DFT results

1T-titanium(IV) selenide (P-3m1), isolated sheet, thickness 1 layer
functional: PBE
density of electronic states g(E) within roughly 0.2 eV on either side of the Fermi level: 0.301 states/eV per atom

cubic BAs (F-43m), (110) surface, 10.1 Å film
functional: PBE
VBM depth below vacuum: 5.13 eV

Nb4Se7Te (P3m1), neutral vacancy on the Se sublattice (site 5 of 7), 36-atom supercell
functional: PW91
remark: doubtful
density of electronic states g(E) within roughly 0.4 eV on either side of the Fermi level: 0.709 states/eV per atom

Al5Zn2 (C2/m), Ga replacing Zn, sublattice concentration 1/10
functional: PBE
remark: doubtful
density of electronic states g(E) within roughly 0.4 eV on either side of the Fermi level: 0.361 states/eV per atom

InSbSeTe2 (R3m), isolated sheet, 2-layer-thick film
functional: PBE+D3(BJ)
cleavage energy: 0.50 J/m²

AlMg (R-3m)
functional: LDA
atomic volume: 18.6 Å³/atom

Pt2GeSi (P21/m), (010) surface, 5.5 Å thick film
functional: PBEsol
surface energy γ: 1.52 J/m²

α-thorium(IV) silicate, (110) surface, 7.6 Å thick film
functional: HSEsol
computed direct gap Eg,dir: 5.624 eV

tetragonal caesium bifluoride
functional: r²SCAN
computed largest energy gap near the Fermi level: 7.362 eV
computed highest occupied to lowest unoccupied eigenvalue gap: 7.362 eV

TiZrSrBaO6 (I-4), (100) surface, 5.7 Å thick film
functional: rigid-ion Morse (force field)
remark: doubtful
surface energy γ: 1.58 J/m²

hexagonal molybdenum(IV) telluride, isolated sheet, thickness 1 layer
functional: LDA
directional harmonic mean hole mass ⟨1/mh*⟩⁻¹: 0.693 m0

Pt3Au2Ag (Amm2)
functional: PBEsol
remark: without LO-TO splitting
maximum zone-center phonon frequency (no LO-TO splitting): 183 cm⁻¹

WSSe, isolated sheet
functional: r²SCAN
remark: doubtful
VBM depth below vacuum: 5.25 eV

Bi2Sb2Se3Te3 (Cm), neutral vacancy on the Sb sublattice (site 2 of 2), 30-atom supercell
functional: r²SCAN+D3(BJ)
average outward relaxation of the first-neighbor shell around the defect: 0.018 Å
maximum atomic displacement in the host lattice: 0.188 Å

NbTaN2 (Amm2), (100) surface, 10.3 Å thick film
functional: PBE
workfunction: 4.20 eV

WGe2SiO8 (Cmm2), neutral O vacancy (site 3 of 4), 24-atom cell, from the pure elements
functional: r²SCAN
E_f: 4.99 eV